Calculations on Rh substituting for Ga (Rh_Ga) in GaSb with r2SCAN+rVV10 with HSE06 band edges yield a minimum stable charge q_min of -1 e.

Calculations on interstitial O near the Al2O3/GaN(0001) interface (2.2 Å into the GaN from interface 1, the Ga face, (0001), of GaN against Al2O3, bonded to 4 Ga at charge +2, bonded to 3 Ga at charge -2) with HSE06 (remark: one site in one model; the defect moves or rebonds away from this site; its depth differs with its charge; this method missed its lab check) yield an isotropic hyperfine coupling constant A_iso of the 14N nucleus with the most spin density, charge state +1 of 38.0 MHz.

With LC-ωPBE-D3(BJ)/SMD//B3LYP-D4 with no outer waters, we obtain for the aqueous conversion of [Fe(C6H15NO3)(H2O)5]³⁺ (octahedral, sextet, ligand bound by 1 alcohol O, protonated at alcohol O ×2 and amine N) to [Fe(C6H15NO3)(H2O)4]³⁺ (octahedral, sextet, ligand bound by 1 alcohol O and 1 alcohol OH, protonated at alcohol O, amine N and coordinated alcohol O) (balanced by liquid water; ligand, in any protonation state: triethanolamine) (remark: not checked against measurements) a standard-state Gibbs free energy change (25 °C) of 14.1 kJ mol⁻¹.

Calculations on a Ti interstitial defect (Ti_i) in hafnon (HfSiO4) (atoms exchanged with reservoirs of the pure elements) with rev-vdW-DF2 with HSE06 band edges (remark: a lower state may be missing; not checked against measurements) yield a ΔHf (EF = E_VBM + Eg/2) of 2.60 eV and a favored charge state for the Fermi level at the gap center of 2 e.

Calculations on H2 adsorbed at the bare (10-10) facet of GaN (coverage 1.01 × 10¹⁴ cm⁻², molecular state) with rev-vdW-DF2//r2SCAN+rVV10 (remark: not checked against measurements; at best metastable, as a reacted form is lower in r2SCAN+rVV10) yield an adsorption energy (negative if bound) of -0.13 eV.

Calculations on Br bound to the Ni vacancy in orthorhombic Ni2Si (Pnma) (lowest-energy Ni site) with RPBE on rescaled r2SCAN geometries (remark: not checked against measurements; the whole cell distorts with the interstitial, so it may depend much on the cell's size; the small cell strains the interstitial, raising its energy; includes the vacancy's move to another kind of site) yield a log10 of the vacancy-to-host-atom ratio at which half of the bromine is trapped at 100 °C of -34.7, a log10 of the vacancy-to-host-atom ratio at which half of the bromine is trapped at 400 °C of -19.2 and a log10 of the vacancy-to-host-atom ratio at which half of the bromine is trapped at 800 °C of -12.0.

With ωB97M-V/C-PCM//B3LYP-D4, we obtain for the aqueous-phase hydrolysis of the In-P linkage by water in the In(OH)2(H2O)-PH2 cluster representing InP (hydrolyzed in pure water, 3 more waters included explicitly) (remark: this method missed its lab check; includes the metal's uptake of water; the metal may hold too few waters) a free energy of the pre-reaction complex with respect to the isolated reactants at 25 °C of -23.5 kJ mol⁻¹ and a Gibbs free energy change from the separated reactants to the product complex at 25 °C of 12.6 kJ mol⁻¹.

With HSE06 (partly with r2SCAN force constants) + T-matrix and Boltzmann transport, we obtain for Gd substituting for In (Gd_In) in rhombohedral ZnInGaO4 (R3m) (ordered structure, neutral defect, directionally averaged) (remark: the same calculation in r2SCAN missed its lab check; the real, disordered material conducts heat much less well) a defect density required to reduce the lattice thermal conductivity by 10% at room temperature of 1.1e+20 cm⁻³.

With r2SCAN on r2SCAN+rVV10 geometries, we obtain for a surface Pt atom (bonded to H and 9 Pt; 0.1 Å above the adsorbate-free surface's top heavy atom; one of 3 alike) beside the adsorbed product of the step NH3 → NH2* + H* (NH3 dissociates at a bond to H) on pristine Pt(111) (adsorbate coverage of 0.94 per nm²) (remark: the program warned about the relaxation's electronic state; the product may have lower forms) a Bader atomic charge q(Pt) in the electronic ground state of -0.03 e and a q_Bader(Pt) with the core hole (hole charge included) of 0.03 e.

Calculations on Ti on Zr's site next to a vacancy of O in monoclinic ZrO2 (P21/c) (charge 0, spin 1, on the O site with 3 Zr at a mean 2.09 Å, about C1 symmetry) with r2SCAN on HSE06 geometries yield a total oxygen spin population of 0.35 electrons, a total titanium spin population of 1.23 electrons and a total zirconium spin population of 0.42 electrons.

Calculations on the band of the O-H stretch of OH bonded to Hf and O (one mode per cell) at the reacting site after the step O-HfCl3* + H2O2 → O-HfCl2(OOH)* + HCl (earlier: HfCl4 binds at O-H and loses Cl as HCl) on (101) surface of α-cristobalite SiO2 with 4.9 Q³ silanols/nm² (computational cell 1.6 nm² in area) with PBEsol (remark: such values missed their lab check in r2SCAN+rVV10; the product may have lower forms) yield a harmonic wavenumber of 3495 cm^-1.

With r²SCAN, we obtain for an O atom (bonded to 1 In and 3 Zn; 2.17 Å from the defect) at an O vacancy holding one H (charge +1; as H on metal; the missing O was bonded to 1 In and 3 Zn; nearest metals In at 1.8 Å, Zn at 2.1 Å, Zn at 2.2 Å, Zn at 2.2 Å and In at 3.3 Å) in a-In-Zn-O (cation ratio In:Zn = 1:3) (remark: not checked against measurements; a learned potential made the glass; without the cell's charged background, about 0.2 eV higher per unit of positive charge; with the core hole its sign may differ) an initial-state O 1s core-level binding energy shift relative to the O average in the defect-free film of -0.15 eV and an initial-state O 1s core-level shift (CLS) from the same atom's binding energy in the pristine structure of 0.43 eV.